Formula  System  Theory  Remark  Log10 of the forward rate constant in s⁻¹ (200 °C)  Log10 of the forward rate constant in s⁻¹ (300 °C)  Log10 of the forward rate constant in s⁻¹ (400 °C)
reaction IrCp(CO)2* → Ir(cyclo[CCHCHCHCH])(CO)2* + H* on Ir(111) precovered with 1.9 (Cp) per nm²  slab area 1.61 × 10⁻¹⁴ cm² per cell  harmonic transition-state theory on optB88-vdW//rev-vdW-DF2  the same calculation in rev-vdW-DF2 missed its lab check on clean surfaces' barriers; an adsorbate's ring lies on the surface, and has nearly left its metal; the layer has a lower arrangement that the search missed; may be too fast, as any rise to the separated fragments isn't counted  7.2  8.4  9.1